Computed values

At the r2SCAN level, hexagonal GdBaSi₄N₇ (P6₃mc, no. 186) shows a saturation magnetic polarisation J_s of 0.51 T. At the r²SCAN with spin–orbit coupling level, C19H16BrNO (P21) shows a valence-band spin splitting of 0.00 meV and a conduction-electron spin splitting of 0.00 meV. At the r2SCAN level, orthorhombic Pt₆Ti₅Hf (Cmmm, no. 65) shows a d_NN(Ti–Ti) of 2.70 Å, a Ti–Pt nearest-neighbor distance of 2.75 Å and a Hf–Pt nearest-neighbor distance of 2.82 Å. At the r2SCAN level, tetragonal Ni₄LaGe₂ (I4/mcm, no. 140) shows a volume-specific absorption cross-section σ_abs/V of a small sphere in H₂O (400–700 nm) of 16 μm²/μm³ and a volume-specific absorption cross-section σ_abs/V of a small sphere in H₂O (700–1350 nm) of 6.2 μm²/μm³. At the r2SCAN level, La6AsO12 (R-3) shows a Curie temperature of 59 K, a magnetic transition temperature from mean-field theory (MFT) of 104 K, a Weiss constant θ of 104 K and a magnon bandwidth W of 487 meV. At the r2SCAN level, monoclinic Np₂Li₃NaSe₆ (C2/m, no. 12) shows a m_e* (DOS) of 14 m_e, a conduction band effective density of states N_c at 300 K of 1.3e+21 cm⁻³, an energy offset of the next same-spin conduction band of 0.07 eV, a valence-band hole effective mass of 1.8 m_e, a hole density-of-states effective mass of 4.3 m_e and a VB effective density of states at 300 K of 2.2e+20 cm⁻³. At the r²SCAN+U level, rhombohedral In₂FePbO₆ (R3, no. 146) shows a magnetization M of 0.41 Bohr magnetons per atom. According to r2SCAN, hexagonal Ir₃UB₂ (P6/mmm, no. 191) has a largest sphere-integrated spin magnetic moment of 2.08 μ_B. According to r2SCAN, tetragonal AuCuCaSi₂ (I4̄m2, no. 119) has a R(450 nm) of 41 %, a R(550 nm) of 37 %, a R(633 nm) of 36 % and a R(650 nm) of 38 %. According to r2SCAN, tetragonal Ag₂Sr₃ (P4/mbm, no. 127) has a volume-specific absorption cross-section σ_abs/V of a small sphere in H₂O (400–700 nm) of 48 μm²/μm³ and a volume-specific absorption cross-section σ_abs/V of a small sphere in H₂O (700–1350 nm) of 5.7 μm²/μm³. At the r2SCAN level, orthorhombic Ni₂Mg₃Gd₂ (Cmmm, no. 65) shows an electric field gradient V_zz at Gd of 3.46 ×10²¹ V/m², an EFG asymmetry (Gd) of 0.55, a size of the Gd NMR quadrupolar coupling C_Q of 106 MHz, a highest Gd NQR frequency of 55.7 MHz, an electric field gradient V_zz at Ni of 5.60 ×10²¹ V/m² and an EFG asymmetry (Ni) of 0.78. At the r²SCAN+rVV10 level, orthorhombic CdGdRbTe₃ (Cmcm, no. 63) shows a size of the spin moment per gadolinium atom with spin-orbit interaction included of 7.00 μ_B.